DFT-PBEsol predicts that S$_4$Se$_3$Zn$_7$ (space group R3m) has a mean atomic volume of 21 Å³ per atom.
DD-r2SCANH gives MgCd$_2$ZnO$_4$ (magnesium cadmium zinc oxide) (space group Pmm2) a calculated E$_g$^dir of 2.605 eV.
hybrid DFT (HSE06) gives intermetallic Y$_2$CuSn (space group P4/mmm) (at the lattice parameters of Y$_2$AgSn) (remark: without LO-TO splitting) an ω$_{max}$(Γ) of 180 cm-1.
revTPSS gives V$_4$MoC$_4$ (vanadium molybdenum carbide) (space group I4/m) a density of states within about 0.2 eV of the Fermi energy of 0.488 states/eV per atom.
rVV10 predicts that OF2 (space group I41/amd) has a lowest zone-center optical phonon frequency (negative if imaginary) of 20.29 cm-1.
DFT (r2SCAN) predicts that AsBInP (space group Pmm2) has a volumetric mass density of 5.050 g cm⁻³, an average nearest-neighbor distance ⟨d$_{NN}$⟩ of 2.214 Å, an a-axis length of 3.624 Å, a unit cell dimension b of 3.707 Å, a cell length c of 5.666 Å and an average distance from the B site to its 4 nearest neighbors of 2.132 Å.
SCAN+rVV10 gives Mg$_2$Pb$_3$S$_5$ (magnesium lead sulfide) (space group R$\bar{3}$m) (remark: doubtful: it includes the strain energy of another functional's geometry) a ΔE$_f$ of -1.0 eV/atom.
DFT (LDA) predicts that LiAlS$_2$ (lithium aluminum sulfide) (space group P$\bar{4}$m2) has a calculated E$_g$^dir of 3.119 eV.
DFT-PBEsol gives Ti10AlGa (space group C2/m) a longitudinal wave speed c$_L$ in a polycrystal of 6.130 km s⁻¹, an isotropic aggregate V$_S$ of 3.142 km s⁻¹ and a Debye temperature from elastic constants of 414.2 K.
DFT-PBEsol predicts that intermetallic MoAl (space group Pm$\bar{3}$m) (remark: without LO-TO splitting) has an ω$_{max}$(Γ) of 325 cm-1.
DFT-PBEsol predicts that intermetallic TiRhAg$_2$ (space group I4/mmm) (pressure: 1.5 GPa) (remark: without LO-TO splitting) has an ω$_{max}$(Γ) of 237 cm-1.
TASK predicts that TlZnInCl$_6$ (thallium zinc indium chloride) (space group P312) (remark: doubtful) has an average electron effective mass of 1.51 m_0.